Simulation summary

trigonal ThC2 [P3121] | PBEsol | magnetic moment 0.00 μB per atom
Ge3TeI2Br2 [C2] | r²SCAN+rVV10 | V/N 31.5 Å³ per atom
tetragonal ReBa3N4I [I4/mcm] | r2SCAN | magnetic moment 0.00 μB per atom
orthorhombic Rh3Mg [Imm2] | r2SCAN | ρ 9.79 g/cm3 | E_coh 4.77 eV per atom | electronic density of states at the Fermi level N(E_F) 0.60 per eV per atom
orthorhombic Hf2O9P2 [Cmce] | HSE06 | calculated band gap 6.73 eV
rutile TiO2 | vdW-DF3-opt2 | magnetic moment 0.00 μB per atom
monoclinic K3P4F3 [P2/m] | r²SCAN+rVV10 | magnetic moment 0.00 μB per atom
hexagonal RuZr6Te2 [P-62m] | r2SCAN | ρ 7.69 g/cm3 | decomposition energy (negative if stable) 1 meV per atom | E_coh 5.66 eV per atom | electronic density of states at the Fermi level N(E_F) 0.67 per eV per atom